Simulation summary

formula  symmetry  system  measured  theory  remark  result
La3Pd2  C2/m  interstitial H  -  r2SCAN  -  binding energy of one added H atom 0.92 eV; volume that one added H atom takes up 4.2 Å³; change of the cell's net moment with one H atom added -0.63 μB
WLuN3  P2_1/m, no. 11  -  -  HSE06  -  theoretical band gap 2.82 eV
FeB-type HfSi  Pnma, no. 62  -  formation enthalpy -34 kcal/mol (298 K, listed as formation energy)  r2SCAN  -  formation energy -0.86 eV/atom
SnRaO3  P6_3/mmc, no. 194  -  -  r2SCAN+rVV10  -  formation energy -2.42 eV/atom
PdMgSe (100)  F-43m, no. 216  -  -  r2SCAN  -  surface energy 0.49 J/m2
Sn16Be8Mg7GeP32  P-4, no. 81  -  -  r2SCANh  -  volume 22.2 Å³/atom
Al2NaKTe2S2  C2/c, no. 15  against: water  -  G₀W₀@r2SCAN  -  theoretical band gap by G0W0 3.86 eV
Pd3Se  Cmcm  -  -  r2SCAN  -  bulk modulus 112 GPa
Al2Ru3Zr  Cmmm, no. 65  -  -  r2SCAN  -  bulk modulus 207 GPa
Se3O4  P3121  -  -  r2SCAN  -  theoretical band gap 1.59 eV
layered perovskite IrSr2O4  -  V_O^{0} defect, O-rich regime  -  r2SCAN  -  formation energy 3.19 eV
In7AsP6  Cmc2_1, no. 36  -  -  HSE06 with spin-orbit coupling  -  excess of the least direct gap over the band gap by HSE06 with spin-orbit coupling 0.00 eV; narrowing of HSE06's band gap by spin-orbit coupling 0.04 eV
Pt12MgTm3  P4/mmm, no. 123  B_i defect  -  r2SCAN  4f moments left out  binding energy of one added B atom 1.46 eV; volume that one added B atom takes up 9.1 Å³; change of the cell's net moment with one B atom added 0.00 μB
BaNiO2  Pnma  -  -  r2SCAN+rVV10  -  formation energy -2.11 eV/atom
Sn2InRh2Sb (001)  Fmm2, no. 42  sites: 2  -  RPA, on RPBE's structures  -  adsorption energy of CO in the RPA -0.50 eV
V4B3N  Cmcm, no. 63  -  -  r2SCAN  -  bulk modulus 277 GPa